First-principles data

1. Ti-terminated C49 TiSi2(010) / 8 Cl atoms per nm² / Si2-terminated C49 TiSi2(010) junction, stack order bottom → top, close-packed rows ∥: r²SCAN (remark: an idealized interface) average Bader charge per Cl atom in the interlayer -0.65 e, minimum Cl–Si separation 3.37 Å, minimum Cl–Ti separation 2.22 Å